Calculated properties

compound  symmetry  method  density [g/cm3]  formation energy with respect to competing phases [meV atom⁻¹]  crystal binding energy relative to isolated atoms [eV atom⁻¹]
Sr7Ag24BeF48  Cm  DFT-r2SCAN  5.21  67  3.64